free-standing (101) slab of polar orthorhombic (Pca21) HfO2 with 8 cation layers, polar direction [001], HCl taken up on top and bottom (3 each per 36 Å² cell), faces identified by the polarization of the freshly cut slab
functional: r²SCAN on r²SCAN+rVV10 geometries
remark: not checked against measurements; the film left that phase as it relaxed, and what it became depends on the search
surface excess energy per unit area relative to the parent crystal and gaseous HCl at 0 K, averaged over both sides: -0.122 J m⁻²
excess energy over the bulk monoclinic (P21/c) polymorph and free HCl molecules at 0 K: 26.9 meV per cation
adsorption energy per HCl relative to the bare film (negative if favorable): -1.681 eV

t-ZrO2 (100) slab in vacuum (P42/nmc, 8 cation layers), orientation given for a 3.6 × 3.6 × 5.2 Å bulk cell, uncapped film at its equilibrium in-plane lattice constants, areas referred to the as-cut film
functional: HSE06 on r²SCAN+rVV10 geometries
remark: not checked against measurements; the film left that phase as it relaxed, and what it became depends on the search
slab energy in excess of the bulk crystal divided by the total area of both surfaces: 0.753 J m⁻²
energy with respect to the bulk monoclinic (P21/c) phase: 315.3 meV per cation
vacuum-level difference ΔE_vac between the two sides (absolute value): 0.00 eV